CdBiO$_{2}$I [I4mm] / DFT (PBEsol) (remark: without LO-TO splitting) / highest-frequency Γ mode without LO–TO splitting 445 cm⁻¹
TiTa$_{7}$ [P4/mmm] / EAM (force field) (remark: without LO-TO splitting) / highest-frequency Γ mode without LO–TO splitting 227 cm⁻¹